Q: What does hybrid DFT (HSE06) give for a defect pair of a substitutional C impurity at the O site and a substitutional Mg impurity at the Zr site (CO–MgZr) in monoclinic ZrO₂ (remark: the host may rearrange around C_O–Mg_Zr(+6); C_O–Mg_Zr(+6) may not be converged)?
A: The (+4/+6) CTL above the VBM is 0.43 eV and the (+4/+6) CTL below the CBM is 4.78 eV.